Simulation summary

Compound; Space group; Method; Band center of the strongest IR absorption [cm-1]; Integrated molar absorption coefficient of the strongest IR band [km/mol]; Total infrared absorption intensity [km/mol]; Maximum polar-mode LO frequency ω_LO [cm-1]
Sn₂ClF₃; #198; DFT-r2SCAN; 314; 551; 2346; 461
Fe₅CuO₈; #216; PBEsol+U; 315; 4765; 11506; 589
chromium phosphorus tetrasulfide; #12; r2SCAN+rVV10 and PBEsol+U; 503; 662; 1944; 618
chromous fluoride; #14; r2SCAN+U and HSE06; 485; 274; 734; 621
AgYBaSe₃; #63; r2SCAN+rVV10 and r2SCAN; 130; 455; 1344; 214
GaSeF; #58; r2SCAN+rVV10 and r2SCAN; 237; 153; 683; 640
lithium tellurite; #15; r2SCAN+rVV10 and r2SCAN; 716; 606; 2988; 817
RbGa3(SeO3)2F6; P63mc; DFT-r2SCAN; 758; 2341; 6839; 901
Sn2TeSe6; C2/m; r2SCAN+rVV10 and r2SCAN; 74; 1096; 3495; 252
NbCuO₃; #14; DFT-r2SCAN; 206; 1428; 8369; 776
NbV2O6; P1; r2SCAN+U and HSE06; 583; 2751; 13256; 910
Gd2MoO6; I41/acd; r2SCAN and HSE06; 751; 2147; 7792; 921
VMg₂N₃; #36; DFT-r2SCAN; 690; 1874; 7846; 928
InScSe₃; #36; r2SCAN+rVV10 and r2SCAN; 196; 549; 1843; 288
Ba2CuO2Cl; R-3m; DFT-r2SCAN; 299; 908; 1875; 683
NH₄GdP₄O₁₂; #15; r2SCAN and HSE06; 997; 2666; 17681; 3381
Sm3(BO3)S3; P-1; DFT-r2SCAN; 1299; 1857; 7645; 1339
FeCuLa₂O₆; #148; r2SCAN+U and HSE06; 335; 4197; 10670; 637
Au₃Tm₃Sb₄; #220; DFT-r2SCAN; 104; 382; 1025; 171
MoAl₂Sr₃O₉; #164; DFT-r2SCAN; 301; 4298; 17134; 828
Tm₂Ba₃O₅Cl₂; #139; DFT-r2SCAN; 230; 2578; 7211; 739
NiBaN₃; #12; DFT-r2SCAN; 1906; 5886; 7111; 1985
K₂Mn(SO₄)₂·2H₂O; #2; r2SCAN+U and HSE06; 1053; 1608; 13253; 3626
SnMnBaF₆; #143; r2SCAN+U and HSE06; 81; 729; 2493; 443
C7H5NdO7S; P-1; r2SCAN+rVV10 and r2SCAN; 3519; 1549; 12276; 3566
GaScNiO₄; #74; r2SCAN+U and HSE06; 386; 1311; 5278; 733
Bi₃Ca₅F; #140; r2SCAN+rVV10 and r2SCAN; 124; 1035; 3364; 314
LaBS3; Pna21; DFT-r2SCAN; 808; 556; 2693; 886
VAu₃Se₄; #215; r2SCAN+rVV10 and r2SCAN; 111; 78.2; 204; 283
hafnium(IV) sulfide; #11; DFT-r2SCAN; 232; 583; 1447; 368
Co₂GeO₃; #2; r2SCAN+U and HSE06; 430; 756; 3906; 705
SnRb₂As₂; #72; r2SCAN+rVV10 and r2SCAN; 184; 428; 712; 234